compound & symmetry & method & computed band-gap energy [eV] \\
\hline
GaScK2Br6 & No. 148 & HSE06 & 3.4 \\